Computed values

Ca2Ir3AuGe4 (P-4m2); DFT-r2SCAN; Au-site Vzz: 15.1 ×10²¹ V/m²; quadrupole asymmetry parameter for gold: 0.00